Calculated properties

Compound  Space group  Theory  Result
PbGaCl3  C2/m  r2SCAN+rVV10 shifted to the HSE06 gap  long-wavelength limit of the optical refractive index n<sub>∞</sub> 2.08; high-frequency dielectric constant 4.34; real refractive index (589 nm) 2.17; double refraction at long wavelengths 0.034; refractive-index anisotropy at 589 nm 0.045; Abbe coefficient 18
BaBiSe<sub>3</sub>  P2<sub>1</sub>2<sub>1</sub>2<sub>1</sub>, orthorhombic  r2SCAN shifted to the HSE06 gap + spin-orbit coupling  long-wavelength limit of the optical refractive index n<sub>∞</sub> 3.36; high-frequency dielectric constant 11.3; real refractive index (589 nm) 3.37; double refraction at long wavelengths 0.579; refractive-index anisotropy at 589 nm 0.182; E<sub>onset</sub> (direct absorption, α = 1/μm) 1.21 eV
C12H10Br2CdN4S2  C2/c  r2SCAN+rVV10 shifted to the HSE06 gap  long-wavelength limit of the optical refractive index n<sub>∞</sub> 1.96; high-frequency dielectric constant 3.83; real refractive index (589 nm) 2.08; double refraction at long wavelengths 0.354; refractive-index anisotropy at 589 nm 0.440; E<sub>onset</sub> (direct absorption, α = 1/μm) 2.24 eV
SrNiPaS<sub>3</sub>  Cmcm, orthorhombic  r2SCAN shifted to the HSE06 gap  long-wavelength limit of the optical refractive index n<sub>∞</sub> 3.59; high-frequency dielectric constant 12.9; real refractive index (589 nm) 3.45; double refraction at long wavelengths 0.877; refractive-index anisotropy at 589 nm 1.843; E<sub>onset</sub> (direct absorption, α = 1/μm) 0.69 eV
CaLuAgS3  C2/m  r2SCAN shifted to the HSE06 gap  long-wavelength limit of the optical refractive index n<sub>∞</sub> 2.47; high-frequency dielectric constant 6.10; real refractive index (589 nm) 2.63; double refraction at long wavelengths 0.036; refractive-index anisotropy at 589 nm 0.050; E<sub>onset</sub> (direct absorption, α = 1/μm) 2.68 eV
CaZr(AsO<sub>4</sub>)<sub>2</sub>  I-4m2, tetragonal  r2SCAN shifted to the HSE06 gap  long-wavelength limit of the optical refractive index n<sub>∞</sub> 1.85; high-frequency dielectric constant 3.44; real refractive index (589 nm) 1.88; double refraction at long wavelengths 0.119; refractive-index anisotropy at 589 nm 0.125; Abbe coefficient 47
Tl2HgGeSe4  I-42m  r2SCAN+rVV10 shifted to the HSE06 gap  long-wavelength limit of the optical refractive index n<sub>∞</sub> 3.06; high-frequency dielectric constant 9.39; real refractive index (589 nm) 3.81; double refraction at long wavelengths 0.152; refractive-index anisotropy at 589 nm 0.046; E<sub>onset</sub> (direct absorption, α = 1/μm) 1.68 eV
Cs<sub>3</sub>KAg<sub>2</sub>H<sub>6</sub>  P-3m1, trigonal  r2SCAN+rVV10 shifted to the HSE06 gap  long-wavelength limit of the optical refractive index n<sub>∞</sub> 1.80; high-frequency dielectric constant 3.24; real refractive index (589 nm) 1.87; double refraction at long wavelengths 0.022; refractive-index anisotropy at 589 nm 0.026; Abbe coefficient 15